{"compound": "wurtzite gallium nitride", "space_group": "P6₃mc", "system": "complex formed by substitutional B on the Ga site and the F interstitial (B_Ga–Fᵢ), charge 0, spin 1/2, about Cs symmetry, nucleus: F with 1 B at 1.38 Å, part of the defect, 2.0 Å from the atom with the most spin", "method": "DD-PBE0 on HSE06 geometries", "isotropic ¹⁹F hyperfine coupling a [MHz]": 982, "axial ¹⁹F hyperfine coupling b (A∥ = a + 2b) [MHz]": 105, "net spin on the atom (in its Voronoi cell) [electrons]": 0.062}
{"compound": "HZO", "space_group": "Pc", "system": "complex formed by substitutional C on the O site and substitutional F on the O site (C_O–F_O), polar orthorhombic phase, Hf and Zr in alternate (001) planes, charge -2, spin 1/2, on the O site with 1 Hf and 2 Zr at a mean 2.11 Å and the O site with 2 Hf and 2 Zr at a mean 2.19 Å, about C1 symmetry, nucleus: F with 2 Zr at 2.14 to 2.37 Å and 1 Hf at 2.27 Å, part of the defect, 2.14 Å from the atom with the most spin", "method": "PBEsol on HSE06 geometries", "remark": "in a test radical the isotropic part was over 25% off the all-electron value", "isotropic ¹⁹F hyperfine coupling a [MHz]": -3.19, "axial ¹⁹F hyperfine coupling b (A∥ = a + 2b) [MHz]": 8.30}
{"compound": "theta-aluminum oxide", "system": "complex formed by substitutional F on the O site and substitutional F on the O site (F_O–F_O), charge +1, spin 1/2, on the O site with 3 Al at a mean 1.83 Å and the O site with 3 Al at a mean 1.79 Å, about C1 symmetry, nucleus: F with 3 Al at 1.84 to 1.98 Å, part of the defect, 1.9 Å from the atom with the most spin", "method": "r2SCAN on HSE06 geometries", "remark": "this charge is never the stable one; in a test radical the isotropic part was over 25% off the all-electron value", "isotropic ¹⁹F hyperfine coupling a [MHz]": 1615, "axial ¹⁹F hyperfine coupling b (A∥ = a + 2b) [MHz]": 121}
{"compound": "baddeleyite-type hafnia", "system": "complex formed by substitutional F on the O site and substitutional In on the Hf site (F_O–In_Hf), charge +1, spin 1/2, on the O site with 3 Hf at a mean 2.08 Å, about C1 symmetry, nucleus: F with 2 Hf at 2.13 to 2.15 Å and 1 In at 2.38 Å, part of the defect, 2.8 Å from the atom with the most spin", "method": "HSE06", "remark": "in a test radical the isotropic part was over 25% off the all-electron value", "isotropic ¹⁹F hyperfine coupling a [MHz]": -2.36, "axial ¹⁹F hyperfine coupling b (A∥ = a + 2b) [MHz]": 4.07}
{"compound": "ZrSiO4", "space_group": "I41/amd", "system": "F on O's site next to F on O's site, charge +1, spin 1/2, about C2 symmetry, nucleus: F with 1 Si at 1.66 Å and 2 Zr at 2.32 to 2.51 Å, part of the defect, 2.32 Å from the atom with the most spin, mean of 2 alike", "method": "r2SCAN on HSE06 geometries", "remark": "this charge is never the stable one; in a test radical the isotropic part was over 25% off the all-electron value", "isotropic ¹⁹F hyperfine coupling a [MHz]": 48.9, "axial ¹⁹F hyperfine coupling b (A∥ = a + 2b) [MHz]": 13.5}
{"compound": "monoclinic ZrO2", "space_group": "P21/c", "system": "Al on Zr's site next to interstitial F, charge -1, spin 1/2, about C1 symmetry, nucleus: F with 3 Zr at 2.15 to 2.64 Å and 3 O at 2.40 to 2.44 Å, part of the defect, 2.4 Å from the atom with the most spin", "method": "HSE06", "remark": "this charge is never the stable one; in a test radical the isotropic part was over 25% off the all-electron value", "isotropic ¹⁹F hyperfine coupling a [MHz]": -6.57, "axial ¹⁹F hyperfine coupling b (A∥ = a + 2b) [MHz]": -2.78}